LiZnTeCl (Pca21)
functional: DFT-HSE06
theoretical direct band gap: 3.61 eV